DFT results

We ran r2SCAN on MgMoRuIr (No. 216) (in the MgTaRuIr lattice) and found that its lowest optical phonon frequency at Γ (imaginary shown as negative) is 125.7 cm⁻¹.
We ran HSE12 on RuCu (No. 51) and found that its G<sub>H</sub> is 76.24 GPa, its Hill Young's modulus E<sub>H</sub> is 202.8 GPa, its polycrystalline Poisson's ratio ν (Hill average) is 0.330, its polycrystalline longitudinal elastic wave velocity v<sub>l</sub> is 5.313 km/s, its isotropic aggregate V<sub>S</sub> is 2.675 km/s and its Debye temperature Θ<sub>D</sub> from the average sound velocity is 381.5 K.